Simulation summary

compound & symmetry & system & method & remark & result \\
\hline
molybdenum cobalt nickel silicide Mo2Co2NiSi4 & P3m1 & - & GGA-PBE & - & DOS within ~0.2 eV of EF 0.497 states/eV per atom \\
MnCo3PbGa3 & R3 & +2% biaxial strain in the (0001) plane, other dimensions held & GGA-PBEsol & doubtful & DOS within ~0.2 eV of EF 0.435 states/eV per atom; near-EF spin polarization -23.08 % \\